Calculated properties

HSE06 predicts that the (101) facet of TaW4Mo5 (P4/mmm, tetragonal) (12.4 Å film) has a theoretical band gap of 0.0 eV.
HISS gives Ba2Ir2S3O (Pm, monoclinic) (remark: doubtful: it includes the strain energy of another functional's geometry) an energy of mixing from BaIrO2 and BaIrS2 in the Cmcm structure of 77.02 meV/atom.
PBEsol predicts that the (100) surface of triclinic CuWO4 (P-1) (4.6 Å film) (remark: not the ground state) has an electron affinity of 5.0 eV.
MACE-MPA-0 (machine-learned potential) gives SrCaMg8Ge6 (I4/mmm) a volume of 23 Å³/atom.